1. CaHOBr (space group P6_3mc): MACE-MPA-0 (machine-learned potential) E_form -2.17 eV/atom
2. Pb2In2S3Po2 (space group P-3m1): DFT-LDA volume 26.7 Å³ per atom
3. Sb2S3 (antimony sulfide) (space group R-3c): GLLB-SC CBM effective mass 0.40 mₑ
4. HfSi3C4 (space group Amm2), Imm2 chemical order, 42% hetero-pairs: GW (G₀W₀@r2SCAN) median optical transition energy 6.395 eV
5. Cs2KRbMg2Cd2Sb4 (space group Fmm2): M11 calculated minimum vertical band gap 4.896 eV
6. MgYRh2Sn2 (space group P-3m1), constrained to the MgYRh2Ge2 lattice: GGA-PBEsol K0 175 GPa
7. Fe3PtNi2 (space group P3m1), constrained to the Ru3PtNi2 lattice: HISS net spin moment 1.91 Bohr magnetons per atom
8. face-centered cubic elemental silver: PBEsol+D3(BJ) electronic DOS in a window of about ±0.2 eV centered on the Fermi energy 0.254 states/eV per atom, Fermi velocity averaged over the Fermi surface 14.40 10⁵ m/s
9. Mo3Co3Ru2 (space group Pmm2): GGA-PBEsol E_form 0.18 eV/atom
10. Cd2Mg2SeTe3 (space group P3m1): HSE volume 32.6 Å³ per atom
11. Fe5GaAl2 (space group P4_2/mmc): PET-OMat-S (machine-learned potential) volume 11.8 Å³ per atom
12. K3NaAu2As2 (space group Pm), under an applied pressure of 2 GPa: r²SCAN volume 26.1 Å³ per atom